{"compound": "behierite (TaBO4)", "method": "HSE06", "static relative permittivity": 14}
{"compound": "Al8Mg3K", "space_group": "P3m1", "method": "r2SCAN", "formation energy per atom [eV per atom]": 0.1}
{"compound": "TaAgO3", "space_group": "R-3c", "method": "r2SCAN", "K0 [GPa]": 182}
{"compound": "PtRu2", "space_group": "R-3m", "method": "r2SCAN", "V/N [Å³/atom]": 14}